AM05 predicts that AlCa3O (space group Pm-3m) (+0.5% uniaxial strain along [110]) has a calculated E_g of 0.00 eV.

HISS predicts that BiSb3STe5 (space group Pm) has a calculated E_g of 0.65 eV.

HSE06 predicts that Ag2AcBSe3S (space group P1) (remark: doubtful) has a calculated E_g of 1.20 eV.

HSE06 gives ordered CdS0.5Se0.5 (space group I-42d) a calculated E_g of 1.74 eV.

HSE06 gives Mg3Zn3S2Te3Se (space group Cm) (-2% uniaxial strain along [010]) a calculated E_g of 2.31 eV.

HSE06 gives TiSnS2Se2 (space group P3m1) (at 8 GPa) a calculated E_g of 0.25 eV.

SCAN0 predicts that Ga2NAs (space group P-4m2) (+1.5% shear strain between [110] and [001]) has a calculated E_g of 1.41 eV.

BEEF-vdW gives Ir5Sr (space group P6/mmm) a calculated E_g of 0.00 eV.

HSE06 predicts that MgRu2V (space group Fm-3m) (at 10 GPa) has a calculated E_g of 0.00 eV.

HSEsol+SOC predicts that RhIrHf2 (space group Fm-3m) (on the lattice of Y2IrRh) has a calculated E_g of 0.00 eV.

HSE06 predicts that Ba2SrIn3Sn3H3 (space group R3) has a calculated E_g of 0.83 eV.

HSE06 predicts that LaCuO3 (space group R-3c) (-2.4% uniaxial strain along [0001]) has a calculated E_g of 0.00 eV.